{"compound": "a-InGaZnO4 (cooling rate 270 K/ps)", "system": "O atom (bonded to 3 In and 1 Ga; 3.36 Å from the defect) at an O vacancy (charge 0; the missing O was bonded to 2 In and 1 Ga; nearest metals Ga at 1.7 Å, In at 2.0 Å, In at 2.5 Å, Zn at 2.9 Å and In at 3.0 Å)", "method": "r²SCAN", "remark": "not checked against measurements; a learned potential made the glass; with the core hole its sign may differ", "initial-state chemical shift of the O 1s binding energy from its mean in the defect-free film [eV]": 0.73, "change in the atom's initial-state O 1s binding energy on introducing the defect [eV]": 0.21}